Calculated properties

compound, system, method, remark, anharmonic wavenumber estimated from a Morse potential [1/cm]
amorphous Al2O3 surface carrying 7.2 × 10¹⁴ OH/cm², "band of the O-H stretch of hydrogen-bonded OH bonded to two Al (the higher in wavenumber of 2 such; one mode per cell) at the reacting site after the step O-H* + HfCl4 → O-HfCl3* + HCl, cell covering 1.1 square nanometres", r2SCAN+rVV10, "such values missed their lab check in r2SCAN+rVV10; one small patch, and a learned potential made the glass; other bonds also changed, which the equation doesn't show; the product may have lower forms; rough for a hydrogen-bonded group", 3274
(101)-oriented alpha-cristobalite SiO2 with 4.9 Q3 Si-OH surface sites per nm², "band of the O-H stretch of hydrogen-bonded OH bonded to Si (one mode per cell) at the reacting site after the step O-HfI3* + NH3 → O-HfI2(NH2)* + HI (earlier: HfI4 binds at O-H and loses I as HI), cell covering 1.6 square nanometres", r2SCAN+rVV10, such values missed their lab check in r2SCAN+rVV10; the product may have lower forms; rough for a hydrogen-bonded group, 2841
"Si3N4 (amorphous, surface NH2: 4.3 nm⁻², surface NH: 4.3 nm⁻²)", "band of the symmetric N-H stretch of hydrogen-bonded NH2 bonded to Si (one mode per cell) at the reacting site before the step N-H* + Hf(NMe2)4 → N-Hf(NMe2)3* + HNMe2, cell covering 1.2 square nanometres", r2SCAN+rVV10, "such values missed their lab check in r2SCAN+rVV10; one small patch, and a learned potential made the glass; rough for a hydrogen-bonded group", 3354
clean (111) surface of iridium, "band of the O-H stretch of weakly hydrogen-bonded OH bonded to two Ir (one mode per cell) at the reacting site after the step H2O → OH* + H* (H2O dissociates at a bond to H), cell covering 1.0 square nanometres", r2SCAN+rVV10, such values missed their lab check in r2SCAN+rVV10; the product may have lower forms; rough for a hydrogen-bonded group, 3406
"(110) face of zinc-blende ZnS covered with one H2S per outermost zinc atom, with one in three molecules dissociated into SH and H", "band of the S-H stretch of hydrogen-bonded SH2 bonded to Zn (the higher in wavenumber of 2 such; one mode per cell) at the reacting site before the step S-H* + MoO2Cl2 → S-MoO2Cl* + HCl, cell covering 1.2 square nanometres", r2SCAN+rVV10, rough for a hydrogen-bonded group, 2064
"hydroxylated hexagonal La2O3(0001), with 10.0 OH per nm²", "band of the O-H stretch of weakly hydrogen-bonded OH bonded to three La (the lower in wavenumber of 2 such; one mode per cell) at the reacting site before the step O-H* + MoO2Cl2 → O-MoO2Cl* + HCl, 1.2 nm² cell", r2SCAN+rVV10, such values missed their lab check in r2SCAN+rVV10; one of several forms of this termination; rough for a hydrogen-bonded group, 3526
amorphous InGaZnO4 surface carrying 6.9 × 10¹⁴ OH/cm², "band of the O-H stretch of hydrogen-bonded OH bonded to two Zn (one mode per cell) at the reacting site before the step O-H* + O-SiH2(NHtBu)* → (O)2SiH2* + tBuNH2 (earlier: SiH2(NHtBu)2 binds at O-H and loses NHtBu as tBuNH2), cell covering 1.2 square nanometres", r2SCAN+rVV10, "such values missed their lab check in r2SCAN+rVV10; one small patch, and a learned potential made the glass; rough for a hydrogen-bonded group", 3474
GaAs(110) passivated with one OH group on every outermost Ga and one H atom on every outermost As, "band of the O-H stretch of hydrogen-bonded OH bonded to Ga (one mode per cell) at the reacting site after the step O-H* + MoO2Cl2 → O-MoO2Cl* + HCl, cell covering 1.4 square nanometres", r2SCAN+rVV10, the product may have lower forms; rough for a hydrogen-bonded group, 3423